| Crystal | System | Method | Refractive index n at 808 nm (below the direct band gap) | Refractive-index anisotropy Δn at 808 nm (when below the direct energy gap) |
|---|---|---|---|---|
| ZrCuSiAs-type LaZnAsO | gap: G0W0, wavelength: 808, thickness: 500 | r2SCAN with independent particles and G0W0's gap, at 808 nm | 2.99 | 0.205 |